DFT results

crystal & space group & case & method & remark & net reaction energy per atom removed [eV] \\
\hline
solid AlF₃ & R-3c & etch reaction AlF3(s) + 2 Hhfac(g) → AlF(hfac)2(g) + 2 HF(g) & RPBE//r2SCAN+rVV10 & only r2SCAN+rVV10 has a lab check's verdict & 1.35 \\
solid Al₂O₃ & R-3c & etch reaction 1/2 Al2O3(s) + 3 Hacac(g) → Al(acac)3(g) + 1.5 H2O(g) & HSE06-D3(BJ)//r2SCAN+rVV10 & only r2SCAN+rVV10 has a lab check's verdict & -0.06 \\